Simulation summary

vacancy-ordered double perovskite Rb2TeCl6 (111) surface (Fm-3m, No. 225), slab thickness = 18.3 Å / DFT (PBEsol) / valence band maximum below the vacuum level: 6.23 eV
Sc2S2Se (100) surface (I-4m2, No. 119), slab thickness = 5.7 Å / DFT-LDA / E_surf: 0.65 J/m²
YSc2InN4 (I-4m2), (100) surface, 9.3 Å film / DFT (PBE) (remark: doubtful: it includes the strain energy of another functional's geometry) / E_surf: 0.92 J/m²
Ti2CN (Pmm2, No. 25), neutral N self-interstitial (N_i), 32 atoms/cell / DFT (PBE) / greatest distance moved by any host atom: 1.266 angstrom
CaGa2Sb2 (R-3m, No. 166), neutral vacant Ga site (Va_Ga), 35 atoms/cell / LAK / density of states within about 0.4 eV of the Fermi energy: 0.191 states/eV per atom
Al3Ga2P3As2 (Cm, No. 8) / DFT (r2SCAN) / hole effective mass mh* harmonically averaged over directions: 0.268 m₀
CuSn3O4 (Pmm2, No. 25), neutral vacant Cu site (Va_Cu), relative to the pure elements, supercell of 32 atoms / MACE-MPA-0 (machine-learned potential) (remark: doubtful: it includes the strain energy of another functional's geometry) / formation energy E_f: 0.19 eV
ZrTiO4 (100) surface (Pmma, No. 51), slab thickness = 5.8 Å / RPBE / E_vac − E_CBM: 4.03 eV
In2GaP3 (010) surface (Imm2, No. 44), slab thickness = 12.1 Å / DFT-LDA / E_vac − E_CBM: 4.16 eV
Sn2Pb2SSe2Te (Pmmm, No. 47) / PET-OMat-S (machine-learned potential) / formation energy per atom: -0.44 eV atom⁻¹
SiS2, (110)-oriented film, thickness ≈ 10 Å, Te substituted for the outermost S / DFT (r2SCAN) / E_vac − E_CBM: 4.16 eV
Y2ScGaN4 (11-20) surface (R3m, No. 160), slab thickness = 6.6 Å / DFT (PBEsol) / E_surf: 1.88 J/m²